DFT results

| Formula | Space group | Case | Functional | Remark | ω_max(Γ) [cm⁻¹] |
|---|---|---|---|---|---|
| calcium molybdenum oxide CaMo2O5 | P2_1/m | biaxially strained by +1.5% in the (100) plane | DFT-PBEsol | doubtful: it relaxed to a cell whose proportions differ from the given one's by over 8%; without LO-TO splitting | 827 |
| Pb6SSe4Te | P3m1 | - | DFT-PBEsol | without LO-TO splitting | 200 |